Q: What does ωB97X-D3(BJ) give for the product adduct in the gas-phase ligand-exchange reaction of MoOF4 with Zn(C2H5)2 to give MoO(C2H5)F3 and Zn(C2H5)F (singlet spin state)?
A: The d(Zn–F) for the bond formed by the reaction is 1.97 Å and the zinc-fluorine bond order from Mayer analysis for the bond that the reaction forms is 0.35.